First-principles data

At the r²SCAN level, an extra Y atom in amorphous SiOₓ with x = 1.5 (for q = +3, averaged over cells with only the lowest-energy site of each counted) (remark: this method missed its lab check; the glass is a bond-switching model) shows a nearest-neighbor distance of Y of 2.28 Å.